{"formula": "orthorhombic Sr2IrRhN2", "sg": "Pmmm", "xc": "PBEsol+DMFT", "largest long-lived d-shell local moment in the paramagnetic state [μ_B]": 0.084, "largest instantaneous d-shell magnetic moment [μ_B]": 1.181, "quasiparticle mass enhancement factor m*/m_b": 1.046}
{"formula": "rhombohedral RuAl", "sg": "R-3m", "xc": "SCAN", "density of states N(E) averaged over approximately E_F ± 0.4 eV [states/eV per atom]": 0.725}
{"formula": "orthorhombic YCu3Al2", "sg": "Cmmm", "xc": "r²SCAN", "lattice parameter a [Å]": 5.240, "lattice parameter b [Å]": 8.743, "c-axis lattice parameter [Å]": 4.103, "mass per unit volume [g/cm^3]": 5.893, "mean nearest-neighbour distance [Å]": 2.589}
{"formula": "cubic In4PBi3", "sg": "P-43m", "xc": "r2SCAN+D3(BJ)+SOC", "mean atomic volume [Å³/atom]": 34.6}
{"formula": "tetragonal MgRh2B2", "sg": "I4/mmm", "case": "cell parameters taken from MgCo2B2", "xc": "r2SCAN+rVV10", "density of states N(E) averaged over approximately E_F ± 0.2 eV [states/eV per atom]": 0.197}
{"formula": "orthorhombic IrSn", "sg": "Pnma", "case": "cell parameters taken from IrGe", "xc": "HISS", "density of states N(E) averaged over approximately E_F ± 0.4 eV [states/eV per atom]": 0.329}
{"formula": "Sr3SnO4", "sg": "Amm2", "xc": "vdW-DF2", "remark": "without LO-TO splitting", "highest-frequency Γ mode without LO–TO splitting [1/cm]": 359}
{"formula": "monoclinic ZrSiP2", "sg": "Pm", "xc": "PET-OMAD-S (machine-learned potential)", "G_VRH [GPa]": 76.48, "aggregate Young's modulus Y (VRH) [GPa]": 188.2, "Poisson's ratio (Voigt–Reuss–Hill average)": 0.230, "isotropic aggregate V_P [km/s]": 6.908, "shear sound speed (polycrystalline) [km/s]": 4.089, "θ_D^el [K]": 530.2}